Simulation summary

Q: What does PET-MAD-S 1.6 (machine-learned potential) give for orthorhombic CdZn₄Se₄Te (Imm2, no. 44)?
A: The ΔHf is -0.78 eV/atom.

Q: What does r2SCAN meta-GGA give for Ti3MoCu2 (P4/mmm)?
A: The ΔHf is -0.09 eV/atom.

Task: estimate the MS0 result for Sr2GeO4 (P21/c) (remark: doubtful: it includes the strain energy of another functional's geometry).
Answer: ΔHf -2.72 eV/atom

Task: estimate the BEEF-vdW result for monoclinic Zr₂ScIr₆Co₃ (C2/m, no. 12).
Answer: ΔHf -0.51 eV/atom

Task: estimate the MACE-MPA-0 (machine-learned potential) result for trigonal ScCo₂ZnGe₂ (P3̄m1, no. 164).
Answer: ΔHf -0.41 eV/atom

Task: estimate the optPBE-vdW result for tetragonal InGa₂As₂Sb (I4̄m2, no. 119) (remark: doubtful: it includes the strain energy of another functional's geometry).
Answer: ΔHf -0.20 eV/atom

Q: What does vdW-DF-cx give for monoclinic Rh₅Sn (C2/m, no. 12) (remark: doubtful: it includes the strain energy of another functional's geometry)?
A: The ΔHf is -0.14 eV/atom.

Task: estimate the r2SCAN meta-GGA result for monoclinic CoAsO₄ (C2/m, no. 12) (remark: doubtful: it includes the strain energy of another functional's geometry).
Answer: ΔHf -1.29 eV/atom

Q: What does HSE06 hybrid DFT give for monoclinic NaCoNi₂O₆ (C2/m, no. 12)?
A: The ΔHf is -1.14 eV/atom.

Task: estimate the DFT (PBEsol) result for tetragonal CsRbPdH₄ (P4̄n2, no. 118).
Answer: ΔHf -0.31 eV/atom

Q: What does DFT (PBEsol) give for orthorhombic Zr₃Rh₂PdAl₂In (Amm2, no. 38)?
A: The ΔHf is -0.80 eV/atom.

Q: What does DFT (PBEsol) give for cubic GaB₃N₄ (P4̄3m, no. 215)?
A: The ΔHf is -0.86 eV/atom.

Task: estimate the DFT (PBEsol) result for monoclinic Ti₆In₆P₂N (C2/m, no. 12).
Answer: ΔHf -0.70 eV/atom

Task: estimate the DFT-LDA result for W2O3I2Br2 (P1) (remark: doubtful: it includes the strain energy of another functional's geometry).
Answer: ΔHf -1.54 eV/atom

Q: What does MACE-MPA-0 (machine-learned potential) give for monoclinic MgPb₆S₇ (C2/m, no. 12)?
A: The ΔHf is -0.63 eV/atom.

Task: estimate the mBEEF result for tetragonal Y₃PdCu₂ (P4/mmm, no. 123) (remark: doubtful: it includes the strain energy of another functional's geometry).
Answer: ΔHf -0.53 eV/atom

Task: estimate the DFT (PBEsol) result for monoclinic LaY₂ScO₆ (Cm, no. 8).
Answer: ΔHf -3.51 eV/atom

Q: What does PET-OMat-S (machine-learned potential) give for tetragonal Hf₂Pt₂InSb (I4̄2d, no. 122)?
A: The ΔHf is -0.90 eV/atom.

Task: estimate the BEEF-vdW result for ScCo4Sb2 (P42/mnm) (remark: doubtful: it includes the strain energy of another functional's geometry).
Answer: ΔHf -0.15 eV/atom

Task: estimate the r2SCAN+rVV10 result for monoclinic MgWO₄ (C2/c, no. 15) (remark: doubtful: it includes the strain energy of another functional's geometry).
Answer: ΔHf -2.61 eV/atom
Experiment gives MgWO4 (P2/c) a formation enthalpy of -1518 kJ/mol.

Task: estimate the MS2 result for orthorhombic ordered MgS₀.₆Se₀.₄ (Immm, no. 71) (remark: doubtful: it includes the strain energy of another functional's geometry).
Answer: ΔHf -1.48 eV/atom

Task: estimate the DFT (PBEsol) result for rhombohedral HfTaNb₂C₄ (R3m, no. 160).
Answer: ΔHf -0.76 eV/atom

Q: What does DFT-LDA give for Hf2ZrS2Se4 (C2/m) (remark: doubtful: it includes the strain energy of another functional's geometry)?
A: The ΔHf is -1.44 eV/atom.

Task: estimate the DFT (PBEsol) result for Nb4Rh4AsP3 (Pm).
Answer: ΔHf -0.91 eV/atom